First-principles data

Crystal; System; Method; Remark; Equivalent sphere diameter below which it is more stable than the α (corundum, R-3c) phase (at that phase's density) [nm]
Wulff-shaped particle of θ (C2/m) Al2O3; bare surfaces, thermodynamic estimate from bulk and surface energies alone; PBEsol on r²SCAN+rVV10 geometries; the same calculation in r2SCAN+rVV10 missed its lab check; 3.9